Computed values

1. changchengite (IrBiS): Boltzmann equation in r2SCAN share of the lattice thermal conductivity that is tunnelling between modes at 300 K by the Boltzmann equation in r2SCAN 0.35 %, ratio of the best direction's lattice thermal conductivity to the worst's at 300 K by the Boltzmann equation in r2SCAN 1.00, lattice thermal conductivity in its worst direction at 300 K by the Boltzmann equation in r2SCAN 16.03 W/(m K), mean width of the phonons, as a share of their frequency, at 300 K by the Boltzmann equation in r2SCAN 0.31 %, mean lattice thermal conductivity in r2SCAN at 300 K 16.03 W/(m K)
2. InHgCu₄ in #216: r2SCAN shear modulus 29 GPa, Young's modulus 81 GPa
3. Pd4SnSb3 in Imm2: Ziman's formula (on r2SCAN's electron-phonon coupling, with PBEsol's spin-orbit correction) rise of the phonon-limited resistivity with temperature at 300 K in r2SCAN, with any correction for spin-orbit coupling 0.344 % per K
4. CuLaO₃ in #221: r2SCAN+U energy of formation -2.25 eV per atom
5. FeHo₃O₆ in #148: r2SCAN free path beyond which half of the heat is carried at 300 K by the Boltzmann equation in r2SCAN 98.5 nm, share of the heat-carrying phonons' scattering that is by four-phonon collisions at 300 K by the Boltzmann equation in r2SCAN 3.2 %
6. TcCr₈ in #148: r2SCAN density 7.36 g/cm³, energy above competing phases 37 meV/atom, cohesive energy 3.76 eV/atom, states at Fermi level 0.42 per eV per atom
7. MoVTiSe₄ in #8: r2SCAN bulk modulus 83 GPa
8. In₂AuY in #63, (021) facet: r2SCAN surface energy 0.82 J/m²
9. SrLu2S4 in Pnma: r2SCAN shear modulus 39 GPa, Young's modulus 99 GPa
10. Al₂HgTe₄ in #82, (101) facet: r2SCAN+rVV10 surface energy 0.46 J/m²
11. TlHg₄Y₅ in #123: Eliashberg theory (on r2SCAN's linear response, with PBEsol's spin-orbit correction) Sommerfeld coefficient γ in r2SCAN, with any correction for spin-orbit coupling 24.96 mJ/(mol K²), superconducting temperature by anisotropic Eliashberg theory in r2SCAN, with any correction for spin-orbit coupling 1.0 K, electron-phonon coupling λ 0.55, superconducting temperature by isotropic Eliashberg theory 0.9 K, London penetration depth without defects in r2SCAN, with any correction for spin-orbit coupling 64 nm, coherence length without defects in r2SCAN, with any correction for spin-orbit coupling 481 nm
12. Sc₆SiSe₅ in #12: r2SCAN volume 20.5 Å³ per atom
13. MoZnBaF₇ in #14: HSE06 calculated least direct gap 4.52 eV
14. Al(IO₃)₃ (aluminum iodate) in #173: r2SCAN, for one domain at 0 K size of the longitudinal piezoelectric coefficient d along c 35.9 pC/N
15. Ta7W5 in Cmmm, (110) surface: r2SCAN surface energy 3.25 J/m²
16. Cu2CdCl4 in P-42m: strained cells' stresses (r2SCAN) longitudinal modulus, as AMSET was given it 34 GPa
17. Pd₂MnAs in #225: r2SCAN volume 15.3 Å³ per atom
18. antiperovskite Sr₃GeO in #62: HSEsol energy of formation -1.53 eV per atom
19. TlDy₃S in #62, (111) facet: r2SCAN+rVV10 surface energy 1.31 J/m²
20. Ni₃LiO₄ in #12, start: r²SCAN+U: spin-polarised G0W0@r2SCAN+U margin from the conduction edge up to the lowest empty d level by G0W0 from r2SCAN+U 0.00 eV
21. KDyTe2 in R-3m, (10-11) surface: r2SCAN surface energy 0.44 J/m²
22. wurtzite-stannite copper cadmium germanium sulfide in #31: AMSET without the carriers' screening of phonons (r2SCAN's bands fitted to HSE06's, with spin-orbit coupling) share of polar phonons in the pure crystal's scattering of electrons at 600 K 93 %, ratio of the best axis's peak power factor with electrons at 600 K by AMSET to the worst axis's at that doping 1.2, peak power factor with electrons at 600 K by AMSET along the best axis 6.5 μW/(cm K²), conductivity with 10¹⁹ electrons per cm³ at 600 K by AMSET 163 S/cm, mobility with 10¹⁹ electrons per cm³ at 600 K by AMSET 102 cm²/(V s)
23. Sc3ZrN4 in Pm-3m: r2SCAN bulk modulus 229 GPa
24. LaGa3B4O12 in R32, temperature: 300: PET-MAD, anharmonic (SCPH), static frequency at 300 K, on a structure that the potential relaxed and DFT didn't static frequency of the lowest optical mode at Γ at 300 K by SCPH in a learned potential 24 cm⁻¹